Simulation summary

Task: estimate the r2SCAN meta-GGA result for Al-site Ti (site 4 of 5) in ordered In<sub>0.375</sub>Al<sub>0.625</sub>P in R3m (substituted fraction x = 1/20).
Answer: total spin magnetic moment of the cell 1 Bohr magnetons and largest on-site spin moment 0.775 Bohr magnetons

Task: estimate the DFT (PBEsol) result for Al-site Ta in MnAl in Pm-3m (substituted fraction x = 1/16) (remark: doubtful).
Answer: total spin magnetic moment of the cell 27.59 Bohr magnetons

Q: What does HSE06 hybrid DFT give for Cd-site Ag in CdIn<sub>2</sub>O<sub>4</sub> in I4<sub>1</sub>/amd (substituted fraction x = 1/4)?
A: The total spin magnetic moment of the cell is 1 Bohr magnetons.

Task: estimate the TASK result for Ti substituting for Sr in SrWO4 in C2/c (1 in 4).
Answer: total spin magnetic moment of the cell 2 Bohr magnetons and largest on-site spin moment 1.326 Bohr magnetons

Task: estimate the r2SCAN meta-GGA result for Hg-site Li (site 2 of 2) in MgHgCdTe<sub>3</sub> in P3m1 (substituted fraction x = 1/6) (remark: doubtful).
Answer: total spin magnetic moment of the cell 0.202 Bohr magnetons and largest on-site spin moment 0.034 Bohr magnetons

Q: What does HSE06 hybrid DFT give for a neutral Ba vacancy (site 1 of 2) in BaWN3 in P1 (30-atom cell) (remark: doubtful: the run may have ended in a false, metastable or unconverged electronic or spin state)?
A: The total spin magnetic moment of the cell is 0.000 Bohr magnetons.

Q: What does SCAN+rVV10 give for Ga substituting for Mo in scheelite-type SrMoO4 in I41/a (1 in 4)?
A: The total spin magnetic moment of the cell is 3 Bohr magnetons and the largest on-site spin moment is 0.607 Bohr magnetons.

Task: estimate the DFT-LDA result for a neutral As vacancy (next to 3 Al and 1 In) in InGaAlAs<sub>3</sub> in P3m1 (24-atom supercell) (remark: doubtful: the moment doesn't fit the electron count, so bands are partly filled on this k-mesh).
Answer: total spin magnetic moment of the cell 0.554 Bohr magnetons and largest on-site spin moment 0.100 Bohr magnetons

Task: estimate the r2SCANh result for Ga-site Ge in SC16 GaAs in Pa-3 (6.25% Ge-doped) (remark: doubtful: a hybrid seldom loses a moment, so this one has probably kept a false state from its start).
Answer: total spin magnetic moment of the cell 0.000 Bohr magnetons and largest on-site spin moment 0.000 Bohr magnetons

Task: estimate the r2SCAN+D3(BJ)-ATM result for a neutral Al self-interstitial in MgAl<sub>4</sub>O<sub>7</sub> in C2/c (48-atom supercell).
Answer: total spin magnetic moment of the cell 1 Bohr magnetons and largest on-site spin moment 0.091 Bohr magnetons

Task: estimate the r2SCAN meta-GGA result for I-site Te in Sr<sub>2</sub>OI<sub>2</sub> in Ibam (substituted fraction x = 1/12).
Answer: total spin magnetic moment of the cell 1 Bohr magnetons and largest on-site spin moment 0.602 Bohr magnetons

Task: estimate the HLE16 result for a neutral S self-interstitial in kaliochalcite (KH<sub>3</sub>Cu<sub>2</sub>S<sub>2</sub>O<sub>10</sub>) (36-atom supercell).
Answer: total spin magnetic moment of the cell 3.934 Bohr magnetons and largest on-site spin moment 0.527 Bohr magnetons

Q: What does PBEsol+SOC give for a neutral Cd vacancy in CdInGaO4 in Cm (28-atom cell)?
A: The total spin magnetic moment of the cell is 1.993 Bohr magnetons, the largest on-site spin moment is 0.278 Bohr magnetons and the largest orbital moment magnitude on any atom is 0.013 Bohr magnetons.

Q: What does DFT (PBEsol) give for neutral Hf on the Sc site (site 2 of 4) in MgSc<sub>6</sub>HfO<sub>12</sub> in C2 (40-atom supercell)?
A: The total spin magnetic moment of the cell is 1 Bohr magnetons and the largest on-site spin moment is 0.159 Bohr magnetons.

Task: estimate the TASK result for Nb-site Re in fergusonite LaNbO<sub>4</sub> in C2/c (substituted fraction x = 1/4).
Answer: total spin magnetic moment of the cell 2 Bohr magnetons and largest on-site spin moment 1.671 Bohr magnetons

Task: estimate the r2SCAN+rVV10 result for Cu-site Ti in chalcopyrite CuInS<sub>2</sub> (25% Ti-doped) (remark: doubtful: the moment doesn't fit the electron count, so bands are partly filled on this k-mesh).
Answer: total spin magnetic moment of the cell 2.278 Bohr magnetons and largest on-site spin moment 1.389 Bohr magnetons